First-principles data

Task: estimate the r2SCAN+U shifted to the HSE06 gap result for ClFeMoO4 (P4/nmm).
Answer: photon energy hν at the 1 per micron onset of direct absorption 3.50 eV, calculated excess of the optical onset over the energy gap 0.05 eV, photon energy hν at the 10 per micron onset of direct absorption 3.72 eV, linear absorption coefficient (direct transitions, 589 nm) 0.00 per μm and maximum theoretical PV efficiency for a 0.5-micrometer-thick absorber (direct absorption only) 1.3 %

Task: estimate the r2SCAN shifted to the HSE06 gap result for wadeite-type K2O9Si3Ti.
Answer: photon energy hν at the 1 per micron onset of direct absorption 5.27 eV, calculated excess of the optical onset over the energy gap 0.08 eV, photon energy hν at the 10 per micron onset of direct absorption 5.42 eV, linear absorption coefficient (direct transitions, 589 nm) 0.00 per μm and maximum theoretical PV efficiency for a 0.5-micrometer-thick absorber (direct absorption only) 0.0 %

Task: estimate the r2SCAN shifted to the HSE06 gap result for antiferroelectric orthorhombic HfO3Pb.
Answer: photon energy hν at the 1 per micron onset of direct absorption 3.88 eV, calculated excess of the optical onset over the energy gap 0.06 eV, photon energy hν at the 10 per micron onset of direct absorption 4.65 eV, linear absorption coefficient (direct transitions, 589 nm) 0.00 per μm and maximum theoretical PV efficiency for a 0.5-micrometer-thick absorber (direct absorption only) 0.1 %

Task: estimate the r2SCAN shifted to the HSE06 gap result for La3NpO7 (P-1).
Answer: photon energy hν at the 1 per micron onset of direct absorption 3.67 eV, calculated excess of the optical onset over the energy gap 0.48 eV, photon energy hν at the 10 per micron onset of direct absorption 5.64 eV, linear absorption coefficient (direct transitions, 589 nm) 0.00 per μm and maximum theoretical PV efficiency for a 0.5-micrometer-thick absorber (direct absorption only) 1.0 %

Q: What does r2SCAN shifted to the HSE06 gap give for FrOsF6 (francium osmium fluoride) (R-3m)?
A: The photon energy hν at the 1 per micron onset of direct absorption is 3.84 eV, the calculated excess of the optical onset over the energy gap is 0.01 eV, the photon energy hν at the 10 per micron onset of direct absorption is 6.58 eV, the linear absorption coefficient (direct transitions, 589 nm) is 0.00 per μm and the maximum theoretical PV efficiency for a 0.5-micrometer-thick absorber (direct absorption only) is 0.1 %.

Q: What does r2SCAN+U+rVV10 shifted to the HSE06 gap give for CdFeI4 (I-4)?
A: The photon energy hν at the 1 per micron onset of direct absorption is 3.34 eV, the calculated excess of the optical onset over the energy gap is 0.21 eV, the photon energy hν at the 10 per micron onset of direct absorption is 3.69 eV, the linear absorption coefficient (direct transitions, 589 nm) is 0.00 per μm and the maximum theoretical PV efficiency for a 0.5-micrometer-thick absorber (direct absorption only) is 2.1 %.

Task: estimate the r2SCAN shifted to the HSE06 gap result for Ba2La2O13Si4 (P-1).
Answer: photon energy hν at the 1 per micron onset of direct absorption 7.02 eV, calculated excess of the optical onset over the energy gap 0.12 eV, photon energy hν at the 10 per micron onset of direct absorption 7.28 eV, linear absorption coefficient (direct transitions, 589 nm) 0.00 per μm and maximum theoretical PV efficiency for a 0.5-micrometer-thick absorber (direct absorption only) 0.0 %

Task: estimate the r2SCAN shifted to the HSE06 gap result for Ba2HO6Re (Cm).
Answer: photon energy hν at the 1 per micron onset of direct absorption 4.20 eV, calculated excess of the optical onset over the energy gap 0.29 eV, photon energy hν at the 10 per micron onset of direct absorption 4.50 eV, linear absorption coefficient (direct transitions, 589 nm) 0.00 per μm and maximum theoretical PV efficiency for a 0.5-micrometer-thick absorber (direct absorption only) 0.0 %

Task: estimate the r2SCAN shifted to the HSE06 gap result for B8O (Cm).
Answer: photon energy hν at the 1 per micron onset of direct absorption 3.69 eV, calculated excess of the optical onset over the energy gap 0.54 eV, photon energy hν at the 10 per micron onset of direct absorption 4.63 eV, linear absorption coefficient (direct transitions, 589 nm) 0.00 per μm and maximum theoretical PV efficiency for a 0.5-micrometer-thick absorber (direct absorption only) 0.4 %

Q: What does r2SCAN shifted to the HSE06 gap give for CaO4Se (Cmcm)?
A: The photon energy hν at the 1 per micron onset of direct absorption is 6.66 eV, the calculated excess of the optical onset over the energy gap is 0.73 eV, the photon energy hν at the 10 per micron onset of direct absorption is 7.01 eV, the linear absorption coefficient (direct transitions, 589 nm) is 0.00 per μm and the maximum theoretical PV efficiency for a 0.5-micrometer-thick absorber (direct absorption only) is 0.0 %.

Task: estimate the r2SCAN shifted to the HSE06 gap result for Na3O9P2Sb (P2_12_12_1).
Answer: photon energy hν at the 1 per micron onset of direct absorption 5.08 eV, calculated excess of the optical onset over the energy gap 0.27 eV, photon energy hν at the 10 per micron onset of direct absorption 6.41 eV, linear absorption coefficient (direct transitions, 589 nm) 0.00 per μm and maximum theoretical PV efficiency for a 0.5-micrometer-thick absorber (direct absorption only) 0.0 %

Q: What does r2SCAN+rVV10 shifted to the HSE06 gap give for Cl2CoO8 (R-3)?
A: The photon energy hν at the 1 per micron onset of direct absorption is 5.03 eV, the calculated excess of the optical onset over the energy gap is 0.13 eV, the photon energy hν at the 10 per micron onset of direct absorption is 6.69 eV, the linear absorption coefficient (direct transitions, 589 nm) is 0.00 per μm and the maximum theoretical PV efficiency for a 0.5-micrometer-thick absorber (direct absorption only) is 0.0 %.

Q: What does r2SCAN+rVV10 shifted to the HSE06 gap give for C15H14Cl2FNO3 (P-1)?
A: The photon energy hν at the 1 per micron onset of direct absorption is 4.33 eV, the calculated excess of the optical onset over the energy gap is 0.05 eV, the photon energy hν at the 10 per micron onset of direct absorption is 4.33 eV, the linear absorption coefficient (direct transitions, 589 nm) is 0.00 per μm and the maximum theoretical PV efficiency for a 0.5-micrometer-thick absorber (direct absorption only) is 0.0 %.

Task: estimate the r2SCAN shifted to the HSE06 gap result for ordered Rb1.5K0.5SeO3 (P-3m1).
Answer: photon energy hν at the 1 per micron onset of direct absorption 5.86 eV, calculated excess of the optical onset over the energy gap 0.21 eV, photon energy hν at the 10 per micron onset of direct absorption 5.90 eV, linear absorption coefficient (direct transitions, 589 nm) 0.00 per μm and maximum theoretical PV efficiency for a 0.5-micrometer-thick absorber (direct absorption only) 0.0 %

Task: estimate the r2SCAN shifted to the HSE06 gap result for petedunnite (CaO6Si2Zn).
Answer: photon energy hν at the 1 per micron onset of direct absorption 6.69 eV, calculated excess of the optical onset over the energy gap 0.51 eV, photon energy hν at the 10 per micron onset of direct absorption 7.84 eV, linear absorption coefficient (direct transitions, 589 nm) 0.00 per μm and maximum theoretical PV efficiency for a 0.5-micrometer-thick absorber (direct absorption only) 0.0 %

Q: What does r2SCAN+U shifted to the HSE06 gap give for NaLiMn2F6 (R3)?
A: The photon energy hν at the 1 per micron onset of direct absorption is 6.19 eV, the calculated excess of the optical onset over the energy gap is 0.92 eV, the photon energy hν at the 10 per micron onset of direct absorption is 6.93 eV, the linear absorption coefficient (direct transitions, 589 nm) is 0.00 per μm and the maximum theoretical PV efficiency for a 0.5-micrometer-thick absorber (direct absorption only) is 0.0 %.

Task: estimate the r2SCAN+U shifted to the HSE06 gap result for F7O5V4 (P1).
Answer: photon energy hν at the 1 per micron onset of direct absorption 2.91 eV, calculated excess of the optical onset over the energy gap 0.06 eV, photon energy hν at the 10 per micron onset of direct absorption 3.05 eV, linear absorption coefficient (direct transitions, 589 nm) 0.00 per μm and maximum theoretical PV efficiency for a 0.5-micrometer-thick absorber (direct absorption only) 5.7 %

Q: What does r2SCAN shifted to the HSE06 gap give for AgAlO4Si (R3c)?
A: The photon energy hν at the 1 per micron onset of direct absorption is 5.37 eV, the calculated excess of the optical onset over the energy gap is 1.14 eV, the photon energy hν at the 10 per micron onset of direct absorption is 7.20 eV, the linear absorption coefficient (direct transitions, 589 nm) is 0.00 per μm and the maximum theoretical PV efficiency for a 0.5-micrometer-thick absorber (direct absorption only) is 0.0 %.

Q: What does r2SCAN shifted to the HSE06 gap give for Cs2UO4 (cesium uranium oxide) (I4/mmm)?
A: The photon energy hν at the 1 per micron onset of direct absorption is 4.56 eV, the calculated excess of the optical onset over the energy gap is 0.90 eV, the photon energy hν at the 10 per micron onset of direct absorption is 4.60 eV, the linear absorption coefficient (direct transitions, 589 nm) is 0.00 per μm and the maximum theoretical PV efficiency for a 0.5-micrometer-thick absorber (direct absorption only) is 0.0 %.

Task: estimate the r2SCAN shifted to the HSE06 gap result for AlBi3O11Sb2 (Pc).
Answer: photon energy hν at the 1 per micron onset of direct absorption 4.40 eV, calculated excess of the optical onset over the energy gap 0.10 eV, photon energy hν at the 10 per micron onset of direct absorption 5.02 eV, linear absorption coefficient (direct transitions, 589 nm) 0.00 per μm and maximum theoretical PV efficiency for a 0.5-micrometer-thick absorber (direct absorption only) 0.0 %

Q: What does r2SCAN shifted to the HSE06 gap give for BaHfGeO5 (C2/c)?
A: The photon energy hν at the 1 per micron onset of direct absorption is 5.65 eV, the calculated excess of the optical onset over the energy gap is 0.29 eV, the photon energy hν at the 10 per micron onset of direct absorption is 6.63 eV, the linear absorption coefficient (direct transitions, 589 nm) is 0.00 per μm and the maximum theoretical PV efficiency for a 0.5-micrometer-thick absorber (direct absorption only) is 0.0 %.

Q: What does r2SCAN shifted to the HSE06 gap give for ErVO4 (erbium vanadium oxide) (I4_1/amd) (remark: 4f levels left out)?
A: The photon energy hν at the 1 per micron onset of direct absorption is 4.84 eV, the calculated excess of the optical onset over the energy gap is 0.36 eV, the photon energy hν at the 10 per micron onset of direct absorption is 5.24 eV, the linear absorption coefficient (direct transitions, 589 nm) is 0.00 per μm and the maximum theoretical PV efficiency for a 0.5-micrometer-thick absorber (direct absorption only) is 0.0 %.

Q: What does r2SCAN shifted to the HSE06 gap give for F3NPr2 (C2/m) (remark: 4f levels left out)?
A: The photon energy hν at the 1 per micron onset of direct absorption is 4.58 eV, the calculated excess of the optical onset over the energy gap is 0.62 eV, the photon energy hν at the 10 per micron onset of direct absorption is 4.84 eV, the linear absorption coefficient (direct transitions, 589 nm) is 0.00 per μm and the maximum theoretical PV efficiency for a 0.5-micrometer-thick absorber (direct absorption only) is 0.0 %.

Q: What does r2SCAN+U+rVV10 shifted to the HSE06 gap give for K2TlCrCl8 (potassium thallium chromium chloride) (P2/m)?
A: The photon energy hν at the 1 per micron onset of direct absorption is 3.00 eV, the calculated excess of the optical onset over the energy gap is 0.44 eV, the photon energy hν at the 10 per micron onset of direct absorption is 3.89 eV, the linear absorption coefficient (direct transitions, 589 nm) is 0.00 per μm and the maximum theoretical PV efficiency for a 0.5-micrometer-thick absorber (direct absorption only) is 4.0 %.